{"compound": "coesite (SiO2)", "space_group": "C2/c", "system": "-1.6% equibiaxial strain in (010)", "method": "DFT-HSE06", "maximum first-shell bond length around silicon [Å]": 1.621, "out-of-plane strain ε⊥ for the (010) orientation [%]": 0.739}